Computed values

WMoO6 in P4mm, tetragonal, Ta_{Mo} defect, site fraction 1/4
functional: PBE+U
remark: doubtful
total magnetization of the cell: 0.081 μB
maximum local spin moment: 0.006 μB

Cu2GaAlS4 in I-4, tetragonal, Hg_{Al} defect, site fraction 1/4
functional: PBE+D3(BJ)
remark: doubtful
total magnetization of the cell: 0.305 μB
maximum local spin moment: 0.043 μB

W3MoS8 in P-6m2, hexagonal, Ta_{W} defect (site 1 of 2), Ta doping level: 16.7%
functional: r²SCAN+D3(BJ)
remark: doubtful
total magnetization of the cell: 0.435 μB
maximum local spin moment: 0.245 μB

Hf2GeSiO8 in I-4, neutral Hf vacancy (site 1 of 2), 24-atom cell
functional: DFT (PBE)
remark: doubtful
total magnetization of the cell: 2.067 μB

spinel MgRh2O4, Au_{Mg} defect, site fraction 1/8
functional: DFT (PBEsol)
remark: doubtful: the moment doesn't fit the electron count, so bands are partly filled on this k-mesh
total magnetization of the cell: 0.560 μB
maximum local spin moment: 0.045 μB

Ge3Si3N8 in C2, monoclinic, V_{N}⁰ defect (site 4 of 4), periodic cell with 28 atoms
functional: PBE+D3(BJ)
total magnetization of the cell: 0.990 μB
maximum local spin moment: 0.142 μB

LiNbO3-type lithium metatantalate, V_{Ta}⁰ defect, periodic cell with 40 atoms
functional: revPBE
total magnetization of the cell: 5 μB
maximum local spin moment: 1.005 μB

GeSiO4 in P21, monoclinic, V_{Si}⁰ defect, periodic cell with 24 atoms
functional: DFT (PBE)
total magnetization of the cell: 4 μB
maximum local spin moment: 0.799 μB